Computed values

Q: What does r²SCAN+rVV10 give for amorphous La51Ta28Ti21 oxide (remark: a learned potential made the glass)?
A: The density is 6.427 g/cc, the E-modulus is 86.4 GPa, the average cation coordination number is 6.45, the avg. bond length is 2.279 Å and the energy of formation is -3.52 eV per atom.

Task: estimate the r2SCAN result for amorphous Hf88Mg12 oxide (remark: a learned potential made the glass).
Answer: static relative permittivity 18.3

Q: What does r²SCAN+rVV10 give for amorphous Zn35Al27Si22In16 oxide (remark: a learned potential made the glass)?
A: The density is 4.310 g/cc, the E-modulus is 100 GPa, the average cation coordination number is 4.45, the avg. bond length is 1.901 Å and the energy of formation is -2.42 eV per atom.

Q: What does r²SCAN with HSE06's shift give for amorphous In50Si30Ga11Al9 oxide (remark: a learned potential made the glass)?
A: The n at 633 nm is 1.829.

Task: estimate the r²SCAN with HSE06's shift result for a-Si22.4Y7.8P3.7O66 (remark: a learned potential made the glass).
Answer: computed Tauc optical gap 6.77 eV and n at 633 nm 1.586

Task: estimate the r²SCAN with HSE06's shift result for a-Sn27.3Mg6.8Ga1.8O64.1 (remark: a learned potential made the glass).
Answer: computed Tauc optical gap 2.36 eV and n at 633 nm 2.033

Q: What does r²SCAN+rVV10 give for amorphous antimony-selenium-sulfur (33 at.% Sb, 44 at.% Se and 23 at.% S) (remark: a learned potential made the glass)?
A: The density is 4.729 g/cc, the E-modulus is 21.7 GPa, the avg. bond length is 2.562 Å and the energy of formation is -0.130 eV per atom.

Q: What does r²SCAN with HSE06's shift give for a-Zr21.3Al9.4Si4.2O65.1 (remark: a learned potential made the glass)?
A: The computed Tauc optical gap is 5.39 eV and the n at 633 nm is 1.969.

Task: estimate the r²SCAN+rVV10 result for amorphous Si38H35N27 at 2.098 g/cm³ (remark: a learned potential made the glass).
Answer: E-modulus 87.7 GPa, avg. bond length 1.856 Å, energy of formation -0.469 eV per atom and pressure 0.39 GPa

Q: What does r2SCAN give for a-BN:H (48 at.% B, 10 at.% N and 42 at.% H, 2.148 g/cm3) (remark: a learned potential made the glass)?
A: The static relative permittivity is 7.82.

Q: What does r2SCAN give for a-Hf16.4Al11.9Y7Sc5.8O37.1N21.8 (remark: a learned potential made the glass)?
A: The static relative permittivity is 18.7.

Q: What does r²SCAN with HSE06's shift give for a-Zr27.9Y6.5O65.6 (remark: a learned potential made the glass)?
A: The computed Tauc optical gap is 5.16 eV and the n at 633 nm is 2.147.

Task: estimate the r²SCAN with HSE06's shift result for amorphous La oxynitride with 23% N (remark: a learned potential made the glass).
Answer: computed Tauc optical gap 2.95 eV and n at 633 nm 2.280

Q: What does r²SCAN+rVV10 give for a-Sn21.7Si9.3Zn3.4O65.5 (remark: a learned potential made the glass)?
A: The density is 5.238 g/cc, the E-modulus is 96.7 GPa, the average cation coordination number is 5.12, the avg. bond length is 1.964 Å and the energy of formation is -2.02 eV per atom.

Task: estimate the r²SCAN+rVV10 result for a-Ga17.3In13.5Zn11.4O57.7 (remark: a learned potential made the glass).
Answer: density 5.805 g/cc, E-modulus 95.2 GPa, average cation coordination number 4.77, avg. bond length 2.007 Å and energy of formation -1.81 eV per atom

Task: estimate the r2SCAN result for amorphous Nb61La17Ti12Si10 oxide (remark: a learned potential made the glass).
Answer: static relative permittivity 21.2